Task: estimate the DFT-r2SCAN result for Ba₃Ga₂Al₄ (space group P6̄m2) (remark: metallic, and in good metals electrons carry most of the heat).
Answer: ratio of bulk to shear moduli (K/G) 1.42, longitudinal wave velocity 4.34 km s⁻¹, transverse sound velocity 2.62 km s⁻¹, average sound velocity 2.89 km s⁻¹, Debye temperature 276 K and lower limit of lattice thermal conductivity 0.55 W/mK

Task: estimate the r2SCAN+U result for MgV2O4 (space group P-1).
Answer: ratio of bulk to shear moduli (K/G) 1.75, longitudinal wave velocity 7.82 km s⁻¹, transverse sound velocity 4.45 km s⁻¹, average sound velocity 4.95 km s⁻¹, Debye temperature 673 K and lower limit of lattice thermal conductivity 1.9 W/mK